DFT results

With LAK, we obtain for maldonite (Au2Bi) (after r2SCAN structural relaxation) a ballistic conductance per area (across the (001) plane) of 0.337 ×10¹⁵ S/m², a ballistic conductance per area (across the (110) plane) of 0.351 ×10¹⁵ S/m² and a ballistic conductance per area (across the (111) plane) of 0.348 ×10¹⁵ S/m².

With LAK, we obtain for LaNiSn2 (Cmcm) (r2SCAN structure, axes a < c < b) a ballistic conductance per area (across the (001) plane) of 0.457 ×10¹⁵ S/m², a ballistic conductance per area (across the (100) plane) of 0.432 ×10¹⁵ S/m², a ballistic conductance per area (across the (010) plane) of 0.342 ×10¹⁵ S/m², a ballistic conductance per area (across the (110) plane) of 0.431 ×10¹⁵ S/m², a ballistic conductance per area (across the (101) plane) of 0.441 ×10¹⁵ S/m² and a ballistic conductance per area (across the (011) plane) of 0.455 ×10¹⁵ S/m².

Calculations on h-Al2Ti (in the setting with a < b) with RPBE (remark: not checked against measurements) yield a ballistic conductance per area (across the (001) plane) of 0.322 ×10¹⁵ S/m², a ballistic conductance per area (across the (100) plane) of 0.461 ×10¹⁵ S/m², a ballistic conductance per area (across the (010) plane) of 0.384 ×10¹⁵ S/m², a ballistic conductance per area (across the (110) plane) of 0.448 ×10¹⁵ S/m², a ballistic conductance per area (across the (101) plane) of 0.415 ×10¹⁵ S/m² and a ballistic conductance per area (across the (011) plane) of 0.327 ×10¹⁵ S/m².

With DFT-HSE06, we obtain for KIn4 (I4/mmm) (r2SCAN structure) a ballistic conductance per area (across the (001) plane) of 0.163 ×10¹⁵ S/m², a ballistic conductance per area (across the (100) plane) of 0.393 ×10¹⁵ S/m², a ballistic conductance per area (across the (110) plane) of 0.376 ×10¹⁵ S/m², a ballistic conductance per area (across the (101) plane) of 0.372 ×10¹⁵ S/m² and a ballistic conductance per area (across the (111) plane) of 0.365 ×10¹⁵ S/m².

With DFT-r2SCAN, we obtain for Ca1 Pd1 Sn2 (Cmcm) (relaxed using the r2SCAN functional, a the shortest axis and b the longest) a ballistic conductance per area (across the (111) plane) of 0.416 ×10¹⁵ S/m².

Calculations on Mo1 Ni3 (Pmmn) (relaxed using the r2SCAN functional, a the shortest axis and b the longest) with LAK yield a ballistic conductance per area (across the (111) plane) of 0.687 ×10¹⁵ S/m².

Calculations on hexagonal HfRuP with RPBE (remark: not checked against measurements; the lattice has imaginary phonons at 295 K in one or more functionals) yield a ballistic conductance per area (across the (0001) plane) of 0.728 ×10¹⁵ S/m², a ballistic conductance per area (across the (10-10) plane) of 0.266 ×10¹⁵ S/m², a ballistic conductance per area (across the (11-20) plane) of 0.267 ×10¹⁵ S/m², a ballistic conductance per area (across the (10-11) plane) of 0.631 ×10¹⁵ S/m² and a ballistic conductance per area (mean over all planes) of 0.464 ×10¹⁵ S/m².

Calculations on Be17 Ti2 (R-3m) (after r2SCAN structural relaxation) with LAK yield a ballistic conductance per area (across the (0001) plane) of 0.409 ×10¹⁵ S/m², a ballistic conductance per area (across the (10-10) plane) of 0.433 ×10¹⁵ S/m², a ballistic conductance per area (across the (11-20) plane) of 0.425 ×10¹⁵ S/m² and a ballistic conductance per area (across the (10-11) plane) of 0.423 ×10¹⁵ S/m².

With DFT-PBEsol, we obtain for Li (Fm-3m) (remark: not checked against measurements) a ballistic conductance per area (across the (001) plane) of 0.764 ×10¹⁵ S/m², a ballistic conductance per area (across the (110) plane) of 0.817 ×10¹⁵ S/m², a ballistic conductance per area (across the (111) plane) of 0.801 ×10¹⁵ S/m² and a ballistic conductance per area (mean over all planes) of 0.797 ×10¹⁵ S/m².

Calculations on Au2 La1 Si2 (I4/mmm) (after r2SCAN structural relaxation) with LAK yield a ballistic conductance per area (across the (001) plane) of 0.426 ×10¹⁵ S/m², a ballistic conductance per area (across the (100) plane) of 0.423 ×10¹⁵ S/m², a ballistic conductance per area (across the (110) plane) of 0.414 ×10¹⁵ S/m², a ballistic conductance per area (across the (101) plane) of 0.428 ×10¹⁵ S/m² and a ballistic conductance per area (across the (111) plane) of 0.420 ×10¹⁵ S/m².

Calculations on Ru2 Si2 Y1 (I4/mmm) with RPBE (remark: not checked against measurements) yield a ballistic conductance per area (across the (001) plane) of 0.668 ×10¹⁵ S/m², a ballistic conductance per area (across the (100) plane) of 0.505 ×10¹⁵ S/m², a ballistic conductance per area (across the (110) plane) of 0.482 ×10¹⁵ S/m², a ballistic conductance per area (across the (101) plane) of 0.537 ×10¹⁵ S/m², a ballistic conductance per area (across the (111) plane) of 0.487 ×10¹⁵ S/m² and a ballistic conductance per area (mean over all planes) of 0.557 ×10¹⁵ S/m².

Calculations on B4 Nb3 (Immm) (r2SCAN-relaxed structure, a < b < c) with LAK yield a ballistic conductance per area (across the (111) plane) of 0.722 ×10¹⁵ S/m².

With DFT-r2SCAN, we obtain for FeB-type YNi (structure optimized with r2SCAN, axes chosen so that a > c > b) a ballistic conductance per area (across the (111) plane) of 0.515 ×10¹⁵ S/m².

Calculations on Ag1 Bi1 Ca1 (P63/mmc) (after r2SCAN structural relaxation) with r2SCAN + SOC (remark: without dispersion, so weakly bound layers or chains may lie too far apart; its Fermi surface is small, so slight doping could change this greatly) yield a ballistic conductance per area (across the (0001) plane) of 0.0259 ×10¹⁵ S/m², a ballistic conductance per area (across the (10-10) plane) of 0.0528 ×10¹⁵ S/m², a ballistic conductance per area (across the (11-20) plane) of 0.0539 ×10¹⁵ S/m² and a ballistic conductance per area (across the (10-11) plane) of 0.0484 ×10¹⁵ S/m².

Calculations on BaZn2Si2 (I4/mmm) (r2SCAN structure) with DFT-r2SCAN yield a ballistic conductance per area (across the (001) plane) of 0.211 ×10¹⁵ S/m², a ballistic conductance per area (across the (100) plane) of 0.289 ×10¹⁵ S/m², a ballistic conductance per area (across the (110) plane) of 0.270 ×10¹⁵ S/m², a ballistic conductance per area (across the (101) plane) of 0.280 ×10¹⁵ S/m² and a ballistic conductance per area (across the (111) plane) of 0.269 ×10¹⁵ S/m².

Calculations on D023 Al3Zr (D0₂₃ structure) with DFT-r2SCAN (remark: not checked against measurements) yield a ballistic conductance per area (across the (001) plane) of 0.292 ×10¹⁵ S/m², a ballistic conductance per area (across the (100) plane) of 0.432 ×10¹⁵ S/m², a ballistic conductance per area (across the (110) plane) of 0.430 ×10¹⁵ S/m², a ballistic conductance per area (across the (101) plane) of 0.429 ×10¹⁵ S/m², a ballistic conductance per area (across the (111) plane) of 0.426 ×10¹⁵ S/m² and a ballistic conductance per area (mean over all planes) of 0.390 ×10¹⁵ S/m².

With DFT-HSE06, we obtain for pašavaite (Pd3Pb2Te2) (relaxed using the r2SCAN functional, a the shortest axis and b the longest) a ballistic conductance per area (across the (111) plane) of 0.212 ×10¹⁵ S/m².

With LAK, we obtain for TaGa3 (I4/mmm) (r2SCAN structure) a ballistic conductance per area (across the (001) plane) of 0.172 ×10¹⁵ S/m², a ballistic conductance per area (across the (100) plane) of 0.154 ×10¹⁵ S/m², a ballistic conductance per area (across the (110) plane) of 0.151 ×10¹⁵ S/m², a ballistic conductance per area (across the (101) plane) of 0.160 ×10¹⁵ S/m² and a ballistic conductance per area (across the (111) plane) of 0.155 ×10¹⁵ S/m².

With LAK, we obtain for epsilon1-Cu3Ge (Pmmn) (r2SCAN structure, axes a < c < b) a ballistic conductance per area (across the (111) plane) of 0.796 ×10¹⁵ S/m².

With DFT-r2SCAN, we obtain for Ag1 Y1 (Pm-3m) (after r2SCAN structural relaxation) a ballistic conductance per area (across the (001) plane) of 0.542 ×10¹⁵ S/m², a ballistic conductance per area (across the (110) plane) of 0.600 ×10¹⁵ S/m² and a ballistic conductance per area (across the (111) plane) of 0.616 ×10¹⁵ S/m².

Calculations on β-LiAl (Fd-3m) with DFT-PBEsol (remark: not checked against measurements) yield a ballistic conductance per area (across the (001) plane) of 0.244 ×10¹⁵ S/m², a ballistic conductance per area (across the (110) plane) of 0.244 ×10¹⁵ S/m², a ballistic conductance per area (across the (111) plane) of 0.238 ×10¹⁵ S/m² and a ballistic conductance per area (mean over all planes) of 0.243 ×10¹⁵ S/m².

With DFT-HSE06, we obtain for Y2BiO2 (I4/mmm) (r2SCAN structure) a ballistic conductance per area (across the (001) plane) of 0.0132 ×10¹⁵ S/m², a ballistic conductance per area (across the (100) plane) of 0.317 ×10¹⁵ S/m², a ballistic conductance per area (across the (110) plane) of 0.397 ×10¹⁵ S/m², a ballistic conductance per area (across the (101) plane) of 0.305 ×10¹⁵ S/m² and a ballistic conductance per area (across the (111) plane) of 0.389 ×10¹⁵ S/m².

Calculations on La1 Ru2 Si2 (I4/mmm) (after r2SCAN structural relaxation) with DFT-HSE06 yield a ballistic conductance per area (across the (001) plane) of 0.593 ×10¹⁵ S/m², a ballistic conductance per area (across the (100) plane) of 0.330 ×10¹⁵ S/m², a ballistic conductance per area (across the (110) plane) of 0.350 ×10¹⁵ S/m², a ballistic conductance per area (across the (101) plane) of 0.383 ×10¹⁵ S/m² and a ballistic conductance per area (across the (111) plane) of 0.355 ×10¹⁵ S/m².

With DFT-HSE06, we obtain for CrB-type ZrNi (relaxed using the r2SCAN functional, a the shortest axis and b the longest) (remark: the lattice has imaginary phonons at 295 K in one or more functionals) a ballistic conductance per area (across the (111) plane) of 0.481 ×10¹⁵ S/m².

Calculations on K2Ni12As7 (P-6) (r2SCAN structure) with r2SCAN + SOC yield a ballistic conductance per area (across the (0001) plane) of 0.559 ×10¹⁵ S/m², a ballistic conductance per area (across the (10-10) plane) of 0.236 ×10¹⁵ S/m², a ballistic conductance per area (across the (11-20) plane) of 0.235 ×10¹⁵ S/m² and a ballistic conductance per area (across the (10-11) plane) of 0.516 ×10¹⁵ S/m².

Calculations on YVB4 (Pbam) (r2SCAN structure, axes c < a < b) with LAK yield a ballistic conductance per area (across the (111) plane) of 0.196 ×10¹⁵ S/m².

Calculations on Bi1 Pd1 (P63/mmc) with RPBE (remark: not checked against measurements) yield a ballistic conductance per area (across the (0001) plane) of 0.688 ×10¹⁵ S/m², a ballistic conductance per area (across the (10-10) plane) of 0.728 ×10¹⁵ S/m², a ballistic conductance per area (across the (11-20) plane) of 0.752 ×10¹⁵ S/m², a ballistic conductance per area (across the (10-11) plane) of 0.706 ×10¹⁵ S/m² and a ballistic conductance per area (mean over all planes) of 0.706 ×10¹⁵ S/m².

With r2SCAN + SOC, we obtain for Si1 Ta2 (I4/mcm) (after r2SCAN structural relaxation) a ballistic conductance per area (across the (001) plane) of 0.358 ×10¹⁵ S/m², a ballistic conductance per area (across the (100) plane) of 0.285 ×10¹⁵ S/m², a ballistic conductance per area (across the (110) plane) of 0.291 ×10¹⁵ S/m², a ballistic conductance per area (across the (101) plane) of 0.334 ×10¹⁵ S/m² and a ballistic conductance per area (across the (111) plane) of 0.334 ×10¹⁵ S/m².

Calculations on B19 MoIr with LAK (remark: not checked against measurements) yield a ballistic conductance per area (across the (001) plane) of 0.887 ×10¹⁵ S/m², a ballistic conductance per area (across the (100) plane) of 1.09 ×10¹⁵ S/m², a ballistic conductance per area (across the (010) plane) of 1.12 ×10¹⁵ S/m², a ballistic conductance per area (across the (110) plane) of 1.15 ×10¹⁵ S/m², a ballistic conductance per area (across the (101) plane) of 1.04 ×10¹⁵ S/m² and a ballistic conductance per area (across the (011) plane) of 1.09 ×10¹⁵ S/m².

With DFT-r2SCAN, we obtain for Rh1 Sc1 Si1 (Pnma) (crystal structure from r2SCAN, cell edges b, a, c in order of increasing length) a ballistic conductance per area (across the (001) plane) of 0.255 ×10¹⁵ S/m², a ballistic conductance per area (across the (100) plane) of 0.227 ×10¹⁵ S/m², a ballistic conductance per area (across the (010) plane) of 0.352 ×10¹⁵ S/m², a ballistic conductance per area (across the (110) plane) of 0.326 ×10¹⁵ S/m², a ballistic conductance per area (across the (101) plane) of 0.267 ×10¹⁵ S/m² and a ballistic conductance per area (across the (011) plane) of 0.344 ×10¹⁵ S/m².

Calculations on Al2 Mg1 (I41/amd) with LAK (remark: not checked against measurements) yield a ballistic conductance per area (across the (001) plane) of 0.891 ×10¹⁵ S/m², a ballistic conductance per area (across the (100) plane) of 0.987 ×10¹⁵ S/m², a ballistic conductance per area (across the (110) plane) of 1.02 ×10¹⁵ S/m², a ballistic conductance per area (across the (101) plane) of 0.983 ×10¹⁵ S/m², a ballistic conductance per area (across the (111) plane) of 1.02 ×10¹⁵ S/m² and a ballistic conductance per area (mean over all planes) of 0.967 ×10¹⁵ S/m².

With DFT-HSE06, we obtain for IrGe (Pnma) (r2SCAN structure, axes b < a < c) a ballistic conductance per area (across the (111) plane) of 0.728 ×10¹⁵ S/m².